Simulation summary

According to DFT (PBEsol), tetragonal GaNaO4Zn2 in I-42m, tetragonal (+2% (110) biaxial strain) has an energy relative to the unstrained structure of 4.772 meV per atom and a mean in-plane stress (negative in compression) of 3.173 GPa.

According to r2SCAN+D4, orthorhombic CN4Si2 in Aea2, orthorhombic (+0.5% (001) biaxial strain) has an energy relative to the unstrained structure of 0.832 meV per atom and a mean in-plane stress (negative in compression) of 2.046 GPa.

According to SCAN, trigonal ordered CsYS1.5Te0.5 in P3m1, trigonal (-4.5% (0001) biaxial strain) has an energy relative to the unstrained structure of 38.08 meV per atom and a mean in-plane stress (negative in compression) of -4.460 GPa.

According to PET-OMat-S (machine-learned potential), C54 Si2Ti in Fddd, orthorhombic (+1.6% biaxial (100) strain at constant perpendicular cell length) has an energy relative to the unstrained structure of 7.755 meV per atom and a mean in-plane stress (negative in compression) of 5.296 GPa.

At the Tersoff (force field) level, SiGe in P-6m2 (+1% biaxial strain in the (0001) plane) shows an energy relative to the unstrained structure of 2.620 meV per atom and a mean in-plane stress (negative in compression) of 1.944 GPa.

At the MACE-MPA-0 (machine-learned potential) level, monoclinic ordered Sc0.5In0.25Al0.25N in Pm, monoclinic (+2% uniaxial strain parallel to [010]) shows an energy relative to the unstrained structure of 2.206 meV per atom and a σ (uniaxial, tension positive) of 2.560 GPa.

At the DFT (PBEsol) level, rhombohedral In7P6Sb in R3m, rhombohedral (shear strain of +3% between the [1-100] and [11-20] directions) shows an energy relative to the unstrained structure of 2.111 meV per atom and a tangential stress of 0.917 GPa.

At the r2SCAN+rVV10 level, rhombohedral As7BGa5In in R3m, rhombohedral (+3% uniaxial strain parallel to [0001]) shows an energy relative to the unstrained structure of 9.088 meV per atom and a σ (uniaxial, tension positive) of 4.404 GPa.

According to SevenNet-l3i5 (machine-learned potential), Sr3Ga3Ge2SbO14 in P321 (+3% biaxial strain in the (0001) plane) has an energy relative to the unstrained structure of 11.04 meV per atom and a mean in-plane stress (negative in compression) of 4.045 GPa.

According to PET-MAD-S 1.6 (machine-learned potential), tetragonal CdIn2S4 in I-42m, tetragonal (shear strain of +3% between the [001] and [100] directions) has an energy relative to the unstrained structure of 1.477 meV per atom and a tangential stress of 0.614 GPa.

According to DFT (PBEsol), zircon-type HfO4Si (+0.5% uniaxial strain parallel to [001]) has an energy relative to the unstrained structure of 0.298 meV per atom and a σ (uniaxial, tension positive) of 1.965 GPa.

At the DFT (PBEsol) level, rhombohedral Cd4S6SeZn3 in R3m, rhombohedral (+1% biaxial (0001) strain at constant perpendicular cell length) shows an energy relative to the unstrained structure of 1.967 meV per atom and a mean in-plane stress (negative in compression) of 1.361 GPa.

At the rev-vdW-DF2 level, SnSi7 in I-42m (-3% biaxial strain in the (001) plane, other dimensions held) shows an energy relative to the unstrained structure of 25.19 meV per atom and a mean in-plane stress (negative in compression) of -6.487 GPa.

At the DFT (PBEsol) level, trigonal O2SSc2 in P-3m1, trigonal (+3% (0001) biaxial strain) shows an energy relative to the unstrained structure of 18.17 meV per atom and a mean in-plane stress (negative in compression) of 7.126 GPa.

At the rMS-RPBEl level, tetragonal BMg3N3 in P4/mmm, tetragonal (+3% (001) biaxial strain) shows an energy relative to the unstrained structure of 14.21 meV per atom and a mean in-plane stress (negative in compression) of 6.768 GPa.

According to GFN1-xTB (tight binding), trigonal ordered In0.25Ga0.75P in P3m1, trigonal (-3.6% (10-10) biaxial strain) has an energy relative to the unstrained structure of 28.50 meV per atom and a mean in-plane stress (negative in compression) of -5.651 GPa.

According to PET-OMat-S (machine-learned potential), monoclinic AgAl4Mg in C2/m, monoclinic (+2.4% (001) biaxial strain) has an energy relative to the unstrained structure of 4.203 meV per atom and a mean in-plane stress (negative in compression) of 1.478 GPa.

At the CHGNet 0.3.0 (machine-learned potential) level, MoB3 in R-3m (+1.6% biaxial strain in the (0001) plane) shows an energy relative to the unstrained structure of 4.789 meV per atom and a mean in-plane stress (negative in compression) of 5.139 GPa.

At the PET-OMAD-S (machine-learned potential) level, KGaSe2 in C2/c (+0.8% biaxial strain in the (001) plane) shows an energy relative to the unstrained structure of 0.278 meV per atom and a mean in-plane stress (negative in compression) of 0.192 GPa.

At the EAM (force field) level, awaruite (FeNi3) (-1.2% (001) biaxial strain) shows an energy relative to the unstrained structure of 1.682 meV per atom and a mean in-plane stress (negative in compression) of -2.111 GPa.

According to r2SCAN meta-GGA, rhombohedral ordered K0.5Na0.5BaBr3 in R3, rhombohedral (-1.5% (0001) biaxial strain) has an energy relative to the unstrained structure of 1.182 meV per atom and a mean in-plane stress (negative in compression) of -0.316 GPa.

According to r2SCAN meta-GGA, tetragonal BInN2 in P-4m2, tetragonal (-1.5% uniaxial strain parallel to [001]) has an energy relative to the unstrained structure of 2.421 meV per atom and a σ (uniaxial, tension positive) of -4.944 GPa.

According to PET-OMAD-S (machine-learned potential), orthorhombic NbRh5 in Cmmm, orthorhombic (-1.2% (001) biaxial strain) has an energy relative to the unstrained structure of 5.676 meV per atom and a mean in-plane stress (negative in compression) of -5.515 GPa.

At the DFT (PBEsol) level, sinoite (N2OSi2) (+1.6% (100) biaxial strain) shows an energy relative to the unstrained structure of 5.368 meV per atom and a mean in-plane stress (negative in compression) of 4.496 GPa.

At the DFT (PBEsol) level, CdGeAsSb in Cc (-1% biaxial strain in the (100) plane) shows an energy relative to the unstrained structure of 1.810 meV per atom and a mean in-plane stress (negative in compression) of -1.052 GPa.

At the r2SCAN meta-GGA level, Li2SnO3 in Cmmm (-1.2% uniaxial strain along [100]) shows an energy relative to the unstrained structure of 1.252 meV per atom and a σ (uniaxial, tension positive) of -3.289 GPa.

At the WC level, tetragonal PTa in I41md, tetragonal (-2.4% uniaxial strain parallel to [110]) shows an energy relative to the unstrained structure of 12.05 meV per atom and a σ (uniaxial, tension positive) of -10.38 GPa.

At the BEEF-vdW level, TaIrSi in F-43m (-3% uniaxial strain along [111]) shows an energy relative to the unstrained structure of 13.85 meV per atom and a σ (uniaxial, tension positive) of -8.407 GPa.

According to r2SCAN+D3(BJ), tetragonal AlBeGaSe4 in I-4, tetragonal (-0.8% (001) biaxial strain) has an energy relative to the unstrained structure of 0.767 meV per atom and a mean in-plane stress (negative in compression) of -0.705 GPa.

According to PET-OMat-S+D3(BJ) (machine-learned potential), trigonal HfS6TiZr in P3m1, trigonal (+1.5% uniaxial strain parallel to [11-20]) has an energy relative to the unstrained structure of 1.782 meV per atom and a σ (uniaxial, tension positive) of 1.846 GPa.

At the PET-OMAD-S (machine-learned potential) level, tetragonal Mn2P in I4/mcm, tetragonal (shear strain of +2.4% between the [001] and [110] directions) shows an energy relative to the unstrained structure of 2.208 meV per atom and a tangential stress of 2.923 GPa.

According to TM, orthorhombic Al2B3N5 in Imm2, orthorhombic (+1% (001) biaxial strain) has an energy relative to the unstrained structure of 2.250 meV per atom and a mean in-plane stress (negative in compression) of 5.046 GPa.